{"formula": "α-cristobalite SiO2(101) with 4.9 single silanols per nm²", "case": "band of the symmetric Si-C stretch of CH3 bonded to Si (mixed with the symmetric Si-O stretch of O bonded to two Si; one mode per cell) at the reacting site before the step O-SiMe3* + Sn(NMe2)4 → O-Sn(NMe2)3* + SiMe3(NMe2) (earlier: SiMe3(NMe2) binds at O-H and loses NMe2 as HNMe2), 1.6 nm² cell", "xc": "r2SCAN+rVV10", "remark": "not checked against measurements; less sure, as it couples to atoms that were held", "infrared intensity (per cell, field normal to the surface) [km/mol]": 6.0}